Simulation summary

## AlBAs2 [P-4m2]
DFT (PBEsol) results
density ρ: 4.320 g/cm3
mean NN distance: 2.215 Å
average distance d_avg from B to the 4 nearest atoms: 2.151 Å
average distance d_avg from Al to the 4 nearest atoms: 2.407 Å

## AlInO3 [Cc], (010)-oriented surface, 9.2 Å thick layer
PBE+D3 results
calculated electronic band gap: 1.99 eV

## Al2PAs [R3m], (11-20) surface, 17.7 Å film
HSE06@PBE results
calculated electronic band gap: 1.66 eV

## fcc Au, (001)-oriented surface, 6.2 Å thick layer
DFT (PBEsol) results
calculated electronic band gap: 0.00 eV
measured: bulk Au (Fm-3m): band gap 0 eV (a metal, no gap)

## fcc Cu, (311)-oriented surface, 14.0 Å thick layer
EAM (force field) results
surface energy per unit area: 1.41 J/m^2
measured: Cu (Fm-3m): mean surface energy 1.7 J/m² (approximate, solid-vapour)

## hexagonal ZnS, (11-20)-oriented surface, 3.8 Å thick layer
DFT (PBE) results
calculated Eg (direct): 3.104 eV
measured: bulk ZnS (2H, P63mc): band gap 3.91 eV (2 K, gap at Gamma)

## MoW3S6Se2 [Cm], two-dimensional (2D) nanosheet, 1L
HSE06@PBE results
remark: doubtful
ionization potential (IP): 5.57 eV

## graphite (C) [P63/mmc], two-dimensional (2D) nanosheet, 4-layer stack
optB88-vdW results
ionization potential (IP): 4.62 eV
measured: C (graphene, P6/mmm): ionisation energy 4.6 eV (monolayer)

## NbP [P-6m2]
DFT (PBEsol) results
lattice parameter a: 3.291 Å
c-axis lattice parameter: 3.321 Å
density ρ: 6.606 g/cm3
mean NN distance: 2.523 Å
closest atom–atom distance: 2.523 Å
measured: NbP (β-NbP): density 6.48 g/cm³

## ordered AlP0.25As0.75 [Pm]
DFT (PBEsol) results
bulk modulus: 76 GPa

## ZnSiN2 [R3m]
DFT (PBE) results
lattice parameter a: 3.085 Å
c-axis lattice parameter: 15.69 Å

## Ge4SSe2Te [Pm]
DFT-LDA results
calculated largest energy gap near the Fermi level: 0.764 eV
calculated HOMO-LUMO gap: 0.764 eV

## Ga3AlIn2As6 [C2]
DFT (PBEsol) results
highest Γ-point phonon frequency of the simulation cell: 340.0 cm⁻¹
enthalpy of mixing ΔH_mix from the I-4m2 end members InGa2As3 and InAl2As3: 1.49 meV per atom

## Sr5Sb2PO12 [P-1]
TPSS results
remark: doubtful: it includes the strain energy of another functional's geometry
enthalpy of mixing ΔH_mix from the P-1 end members Sr5Sb3O12 and Sr5P3O12: 88.55 meV per atom

## Na3As [P63/mmc], neutral H interstitial, 24-atom cell, Na-rich
optB88-vdW results
remark: doubtful: it includes the strain energy of another functional's geometry
ΔEf: 0.68 eV

## WSSe, two-dimensional (2D) nanosheet
DFT (r2SCAN) results
remark: doubtful
electron affinity: 4.00 eV

## NaCl-type KH, (110)-oriented surface, 7.9 Å thick layer
vdW-DF-C09 results
surface energy per unit area: 0.44 J/m^2

## Hf3InN4 [Pm-3m], O substituting for N (next to 6 Hf), 1 in 16
DFT (PBE) results
DOS within ~0.4 eV of EF: 0.270 states/eV per atom

## TaMoAs2I2 [Cm], sheet, 2 layers
DFT-LDA results
remark: doubtful
work function: 3.25 eV

## NiCo2 [P-3m1], (0001)-oriented surface, 18.0 Å thick layer
SevenNet-0 (machine-learned potential) results
surface energy per unit area: 1.85 J/m^2

## Ti4C3N [R-3m]
DFT-LDA results
DOS within ~0.4 eV of EF: 0.218 states/eV per atom

## FeI2 [P-3m1], two-dimensional (2D) nanosheet, 1L
DFT-LDA results
DOS within ~0.2 eV of EF: 1.407 states/eV per atom
degree of spin polarisation around EF: -99.78 %
largest local spin magnetic moment μ_spin: 3.416 Bohr magnetons

## TiCdPAs [R3m]
DFT (PBEsol) results
elastic tensor component C13: 49.39 GPa
elastic tensor component C33: 63.01 GPa
elastic tensor component C44: 6.37 GPa

## BiSbSe3, neutral vacant selenium site (next to 3 Bi and 3 Sb) in a sheet, 35-atom supercell
DFT (PBEsol) results
ionization potential (IP): 5.00 eV

## NiRu2 [P-3m1]
DFT (PBEsol) results
DOS within ~0.4 eV of EF: 1.291 states/eV per atom

## YLa3O6 [P3m1]
r2SCAN+rVV10 results
calculated electronic band gap: 4.28 eV

## ordered W0.875Mo0.125 [P-4m2], zirconium atom occupying a tungsten lattice site (site 2 of 3), 14.3% Zr-doped
revPBE results
DOS within ~0.4 eV of EF: 0.647 states/eV per atom

## B1 YSe, (001)-oriented surface, 8.5 Å thick layer
DFT (r2SCAN) results
work function: 2.42 eV

## InGaAlAs3 [P3m1], neutral Al-on-As antisite (next to 3 Al and 1 Ga), 24-atom cell, from the pure elements
rSCAN results
remark: doubtful: it includes the strain energy of another functional's geometry
ΔEf: 3.11 eV

## GeSc2SeTe3 [Imm2]
MACE-MPA-0 (machine-learned potential) results
atomic volume: 28.6 Å³/atom

## cristobalite-type BAsO4 [I-4], (100) surface, 4.5 Å film
DFT (PBEsol) results
ionization potential (IP): 6.46 eV

## ZB GaAs
DFT (PBE) results
bulk modulus: 60 GPa
measured: bulk modulus 75 GPa (cubic)